Calculated properties

Compound, Space group, System, Method, Remark, Result
β-Ga₂O₃, C2/m, "N–Zr complex (N_O–Zr_Ga), charge 0, on the O site with 4 Ga at 1.87 to 2.07 Å and the Ga site with 6 O at 1.94 to 2.07 Å, atom: Zr with 5 O at 2.02 to 2.23 Å and 1 N at 2.11 Å, part of the defect", r2SCAN ΔSCF, "such values missed their lab check, which had only other elements", ΔE_B(Zr 3d) relative to Zr_Ga (q = +1) -0.90 eV; Zr 3d initial-state CLS vs. Zr_Ga (q = +1) -0.80 eV; final-state screening term in ΔE_B(Zr 3d) relative to Zr_Ga(q = +1) -0.10 eV
monoclinic HfO2, P21/c, "F on O's site next to Zr on Hf's site, charge -1, on the O site with 3 Hf at 2.04 to 2.14 Å, atom: Zr with 6 O at 2.10 to 2.30 Å and 1 F at 2.26 Å, part of the defect", r2SCAN ΔSCF, "such values missed their lab check, which had only other elements", ΔE_B(Zr 3d) relative to Zr_Hf (q = 0) -2.42 eV; Zr 3d initial-state CLS vs. Zr_Hf (q = 0) -1.31 eV; final-state screening term in ΔE_B(Zr 3d) relative to Zr_Hf(q = 0) -1.11 eV
o-phase Hf₀.₅Zr₀.₅O₂ MIM stack with TiN(111) as both electrodes, -, Zr atom (bonded to 7 O at 2.02 to 2.41 Å; 4.0 Å from the defect's centre; 2.7 Å into the orthorhombic Hf0.5Zr0.5O2 from the electrode's outer plane that the polarization points towards) at Cl on O's site (1.6 Å into the orthorhombic Hf0.5Zr0.5O2 from the electrode's outer plane that the polarization points towards) in a stack, LAK ΔSCF on r2SCAN geometries, "atoms' shifts narrowly missed their lab check; one small model of the interface; includes a wider rearrangement of the stack; atoms move off their sites; the stack's own moments are left out; without the defect, a final state screened by an electron from the metal, up to 1 eV under the poorly screened one; a final state screened by an electron from the metal, up to 1 eV under the poorly screened one", ΔE_B(Zr 3d) relative to the same atom in the defect-free system -0.02 eV
amorphous ZrO2 between TiN(001) electrodes with 5.2 more O per nm², -, Zr atom (bonded to 6 O at 2.08 to 2.25 Å and 1 N at 2.72 Å; 1.9 Å from the defect's centre; 2.7 Å into the amorphous ZrO2 from the electrode's outer plane) at an O vacancy (2.0 Å into the amorphous ZrO2 from the electrode's outer plane) in a stack, PBEsol ΔSCF on r2SCAN geometries, "atoms' shifts narrowly missed their lab check; one small model of the interface; includes a wider rearrangement of the stack; atoms move off their sites; the defect has rebonded away from its first site; a final state screened by an electron from the metal, up to 1 eV under the poorly screened one; the shift's zero is unsure by a few tenths of an eV", "Zr 3d XPS chemical shift from the mean binding energy 3–5.5 Å from the metal electrode in defect-free amorphous ZrO₂ 0.17 eV; initial-state component of the Zr 3d CLS vs. the mean line in defect-free a-ZrO₂ at 3–5.5 Å from the metal 0.43 eV; core-hole screening contribution to the Zr 3d binding energy shift, referenced to the average over sites 3–5.5 Å from the metal in defect-free a-ZrO₂ -0.26 eV"
orthorhombic Hf0.5Zr0.5O2(100) on amorphous SiO2, -, Zr atom (bonded to 6 O at 1.99 to 2.61 Å and 1 Cl at 3.13 Å; bonded to the added Cl; 1.5 Å into the orthorhombic Hf0.5Zr0.5O2 from the interface) at an O vacancy with added Cl (charge +3; 0.5 Å into the amorphous SiO2 from the interface) in a stack, HSE06 ΔSCF, atoms' shifts narrowly missed their lab check; one small model of the interface; the alloy is an ordered stand-in, ΔE_B(Zr 3d) relative to the same atom in the defect-free system 0.74 eV
Hf₀.₅Zr₀.₅O₂ on SiO₂/Si(001), -, Zr atom (bonded to 6 O at 1.96 to 2.17 Å; 2.6 Å from the defect's centre; 0.2 Å into the amorphous SiO2 from the SiO2/Hf0.5Zr0.5O2 interface nearest the channel's lower face) at an O vacancy (charge 0; 0.8 Å into the amorphous SiO2 from the SiO2/Hf0.5Zr0.5O2 interface nearest the channel's lower face) in a stack, HSE06 ΔSCF, atoms' shifts narrowly missed their lab check; one small model of the interface; atoms move off their sites; a final state kept from drawing electrons into an empty level; includes this model's interface dipole, core-level shift (CLS) of Zr 3d from its mean binding energy inside the pristine (defect-free) amorphous Hf₀.₅Zr₀.₅O₂ 0.04 eV
a-ZrO₂-coated a-Al₂O₃, -, Zr atom (bonded to 6 O at 1.96 to 2.24 Å; 2.5 Å from the defect's centre; 0.7 Å into the amorphous ZrO2 from the interface) at an O vacancy (charge +2; 0.9 Å into the amorphous Al2O3 from the interface) in a stack, PBEsol ΔSCF on HSE06 geometries, atoms' shifts narrowly missed their lab check; one small model of the interface; includes a wider rearrangement of the stack; atoms move off their sites, ΔE_B(Zr 3d) relative to the same atom in the defect-free system -0.08 eV; Zr 3d initial-state shift referenced to the same atom without the defect -0.16 eV; final-state relaxation contribution to the Zr 3d BE shift vs. the same atom with no defect 0.08 eV
wurtzite AlN, P6₃mc, "C–Zr complex (C_N–Zr_Al), charge 0, atom: Zr with 1 C at 2.04 Å and 4 N at 2.07 to 2.92 Å, part of the defect", r2SCAN ΔSCF, "such values missed their lab check, which had only other elements", ΔE_B(Zr 3d) relative to Zr_Al (q = +1) -1.44 eV; Zr 3d initial-state CLS vs. Zr_Al (q = +1) -1.30 eV; final-state screening term in ΔE_B(Zr 3d) relative to Zr_Al(q = +1) -0.14 eV
ZrSiO₄, I4₁/amd, "La–vacancy complex (La_Zr–Vac_O), charge +1, atom: Zr with 7 O at 2.05 to 2.41 Å, 2.5 Å from the defect", HSE06 ΔSCF on r2SCAN geometries, "such values missed their lab check, which had only other elements", binding-energy shift of the Zr 3d photoemission peak from its position in the defect-free material 0.51 eV
hexagonal La2O3, P-3m1, "N on O's site next to Zr on La's site, charge -2, on the O site with 6 La at 2.73 Å, atom: Zr with 1 N at 2.09 Å and 4 O at 2.09 to 2.41 Å, part of the defect", r2SCAN ΔSCF, "such values missed their lab check, which had only other elements", ΔE_B(Zr 3d) relative to Zr_La (q = +1) -2.49 eV; Zr 3d initial-state CLS vs. Zr_La (q = +1) -1.61 eV; final-state screening term in ΔE_B(Zr 3d) relative to Zr_La(q = +1) -0.88 eV
cubic Y₂O₃, -, "F–Zr complex (F_O–Zr_Y), charge -2, on the Y site with 6 O at 2.25 to 2.33 Å, atom: Zr with 5 O at 2.09 to 2.86 Å, part of the defect", PBEsol ΔSCF on r2SCAN geometries, "such values missed their lab check, which had only other elements; the ground state's spin is unsure; less sure, as charge may have moved towards the hole", ΔE_B(Zr 3d) relative to Zr_Y (q = +1) -2.59 eV
m-ZrO₂, -, "C–H complex (C_O–Hᵢ), charge +3, on the O site with 3 Zr at 2.05 to 2.16 Å, atom: Zr with 6 O at 2.09 to 2.17 Å and 1 C at 2.24 Å, 2.2 Å from the defect", PBEsol ΔSCF on r2SCAN geometries, "such values missed their lab check, which had only other elements", binding-energy shift of the Zr 3d photoemission peak from its position in the defect-free material -0.08 eV
ordered Hf₀.₅Zr₀.₅O₂, Pc, "La–H complex (La_Hf–Hᵢ), polar orthorhombic phase, Hf and Zr in alternate (001) planes, charge -2, atom: Zr with 7 O at 2.01 to 2.29 Å and 1 H at 2.02 Å, 2.0 Å from the defect", HSE06 ΔSCF on r2SCAN geometries, "such values missed their lab check, which had only other elements", binding-energy shift of the Zr 3d photoemission peak from its position in the defect-free material -0.72 eV